First-principles data

Calculations on Rb3SO4F (P-43m) with DFT (PBEsol) (remark: doubtful) yield a hole mass (harmonic mean over directions) of 3.560 m_e. Calculations on Li3TaSe4 (P-43m) with DFT (PBEsol) yield a hole mass (harmonic mean over directions) of 1.569 m_e, a shear modulus (Hill average) of 5.27 GPa, a Young's modulus (Hill average) of 13.44 GPa, an elastic constant C11 of 27.09 GPa and an elastic constant C12 of 1.39 GPa. Calculations on LiAgIn2Se3Te (P1) with N12 yield a hole mass (harmonic mean over directions) of 0.310 m_e. Calculations on CaThIBr5 (P1) with HSE06+D3(BJ) (remark: doubtful) yield a hole mass (harmonic mean over directions) of 2.794 m_e.